Simulation summary

PBE+D3(BJ) gives an indium-for-gallium substitution (In$_\text{Ga}$) in chalcopyrite CuGaSe$_{2}$ (space group I$\bar{4}$2d) (1 out of 8) (remark: doubtful: it includes the strain energy of another functional's geometry) an energy of substitution of 0.30 eV. DFT (PBEsol) gives In substituting for Si in LaAu2Si2 (space group I4/mmm) (under -1% of biaxial strain in the (001) plane, 1 in 10) an energy of substitution of 0.69 eV. PBE+D3(BJ) gives Cl substituting for S (next to 3 W) in WTaS4 (space group P-6m2) (1 in 16) an energy of substitution of 0.93 eV. r²SCAN+rVV10 predicts that Sb substituting for Hf in HfZrS4 (space group P2/m) (1 in 4) (remark: doubtful: it includes the strain energy of another functional's geometry) has an energy of substitution of 5.29 eV. DFT (PBEsol) predicts that an oxygen-for-nitrogen substitution (O$_\text{N}$) (site 1 of 3) in ordered Hf$_{0.2}$Zr$_{0.8}$N (space group C2/m) (1 out of 15) has an energy of substitution of -1.44 eV. PET-OMat-S (machine-learned potential) gives a phosphorus-for-silicon substitution (P$_\text{Si}$) (next to 4 Si) in ordered Ge$_{0.25}$Si$_{0.75}$ (space group P$\bar{4}$m2) (1 out of 24) an energy of substitution of 0.10 eV. PBE+D3(BJ) predicts that Au substituting for Zn in ZnSnAs2 (space group P-4m2) (1 in 8) (remark: doubtful: it includes the strain energy of another functional's geometry) has an energy of substitution of 1.06 eV. r2SCAN meta-GGA gives a silver-for-mercury substitution (Ag$_\text{Hg}$) in HgZn$_{2}$SeTe$_{2}$ (space group Cm) (at a (10$\bar{1}$0) biaxial strain of +4.5% (ordered structure's axes), site fraction 1/4) an energy of substitution of 0.67 eV. r2SCAN meta-GGA predicts that an arsenic-for-silicon substitution (As$_\text{Si}$) (6-fold site) in NbReSi (space group P31m) (1 out of 9) has an energy of substitution of 1.24 eV. DFT (PBEsol) predicts that a bismuth-for-titanium substitution (Bi$_\text{Ti}$) (6-fold site) in Ti$_{2}$NbCAs$_{2}$ (space group P3m1) (1 out of 8) has an energy of substitution of 3.46 eV. DFT-LDA gives a bismuth-for-sulfur substitution (Bi$_\text{S}$) (next to 3 Ti) in TiSnS$_{4}$ (space group P$\bar{3}$m1) (doped at 1 in 16, biaxially strained by -1.2% in the (0001) plane) an energy of substitution of 2.18 eV. PBE+D3(BJ) predicts that a germanium-for-aluminum substitution (Ge$_\text{Al}$) (site 3 of 3) in Tl$_{3}$Al$_{3}$Se$_{5}$Te (space group Cm) (1 out of 9) has an energy of substitution of 1.28 eV.